First-principles data

According to WC, a (100)-oriented surface of lanthanum osmium germanide (LaOsGe₃) (space group I4mm) (17.7-Å-thick slab) has a D(E) averaged from about 0.2 eV below to about 0.2 eV above EF of 0.414 states/eV per atom.

According to optB88-vdW, a (100)-oriented slab of hafnium digermanide (≈8 Å thick, Ge → Sn substitution at the outermost Ge sites) has a D(E) averaged from about 0.2 eV below to about 0.2 eV above EF of 0.617 states/eV per atom.

At the optB86b-vdW level, a (110) film of NbMnCoGa (about 10 Å thick, with Rh for the outermost Co) shows a D(E) averaged from about 0.2 eV below to about 0.2 eV above EF of 0.695 states/eV per atom, a spin polarisation in the vicinity of the Fermi level of -31.26 % and a largest on-site spin moment of 2.192 μ_B.

At the hybrid DFT (HSE06) level, a (110)-oriented surface of intermetallic Ag₈In₃ (space group C2/m) (7.4-Å-thick slab) (remark: doubtful) shows a D(E) averaged from about 0.2 eV below to about 0.2 eV above EF of 0.346 states/eV per atom.

According to hybrid DFT (HSE06), intermetallic MgPd₃Cu₂ (space group P3̄m1) has a D(E) averaged from about 0.2 eV below to about 0.2 eV above EF of 0.157 states/eV per atom.

At the r²SCAN+SOC level, ordered HfZr₀.₅Ti₀.₅N (space group Amm2) shows a D(E) averaged from about 0.2 eV below to about 0.2 eV above EF of 0.412 states/eV per atom.

According to DFT (r2SCAN), a (101̄0)-oriented surface of intermetallic Ti₃Ir₂In₃ (space group P6̄2m) (6.3-Å-thick slab) has a D(E) averaged from about 0.2 eV below to about 0.2 eV above EF of 0.748 states/eV per atom.

According to hybrid DFT (HSE06), a (010)-oriented surface of intermetallic W₄Mo₄Cr (space group Fmmm) (4.7-Å-thick slab) has a D(E) averaged from about 0.2 eV below to about 0.2 eV above EF of 0.619 states/eV per atom.

At the DFT-PBEsol level, the (0001) surface of Pd3NiSb8 (space group R-3) (7.4 Å film) shows a D(E) averaged from about 0.2 eV below to about 0.2 eV above EF of 0.465 states/eV per atom.

At the DFT-PBEsol level, a (100)-oriented surface of tantalum ruthenium arsenide (Ta₂Ru₅As) (space group Pbam) (13.5-Å-thick slab) shows a D(E) averaged from about 0.2 eV below to about 0.2 eV above EF of 0.632 states/eV per atom.

According to TASK, the (100) surface of Rh3Pd (space group I4/mmm) (5.7 Å film) has a D(E) averaged from about 0.2 eV below to about 0.2 eV above EF of 1.592 states/eV per atom.

According to DFT-PBEsol, ordered Ba₀.₈Sr₀.₂Zn (space group P4/mmm) has a D(E) averaged from about 0.2 eV below to about 0.2 eV above EF of 0.789 states/eV per atom.

At the SOGGA level, YNbSi (space group P4/nmm) shows a D(E) averaged from about 0.2 eV below to about 0.2 eV above EF of 1.039 states/eV per atom.

According to DFT (r2SCAN), a (100)-oriented surface of strontium palladium antimonide (SrPdSb) (space group I4₁md) (11.2-Å-thick slab) has a D(E) averaged from about 0.2 eV below to about 0.2 eV above EF of 0.479 states/eV per atom.

At the DFT (r2SCAN) level, intermetallic CaPd₂InGa (space group P4/nmm) shows a D(E) averaged from about 0.2 eV below to about 0.2 eV above EF of 0.467 states/eV per atom.

At the DFT (r2SCAN) level, a (101̄1)-oriented surface of corundum-type vanadium trioxide (space group R3̄c) (4.0-Å-thick slab) shows a D(E) averaged from about 0.2 eV below to about 0.2 eV above EF of 0.251 states/eV per atom, a spin polarisation in the vicinity of the Fermi level of 99.32 % and a largest on-site spin moment of 1.319 μ_B.